Compound & Space group & System & Functional & Remark & Result \\
\hline
RbScS2 & - & (11-20) film, about 10 Å thick & TASK & - & conduction band minimum below the vacuum level 1.7 eV \\
Ir2CoNi & - & (100) film, about 7 Å thick, with Ru for the outermost Co & DFT-PBEsol & - & total magnetic moment per atom 0.2 μB/atom \\
CaPdSeO6 & P312 & - & MACE-MPA-0 (machine-learned potential) & - & G_VRH 49.66 GPa; E_VRH 128.0 GPa; second-order elastic constant C11 226.6 GPa; second-order elastic constant C12 89.64 GPa; second-order elastic constant C13 56.12 GPa; second-order elastic constant C33 116.0 GPa \\
MgLaIrGe2 & I-4m2 & (100) surface, 8.3 Å film & optB86b-vdW & doubtful: it includes the strain energy of another functional's geometry & surface energy σ 1.4 J/m2 \\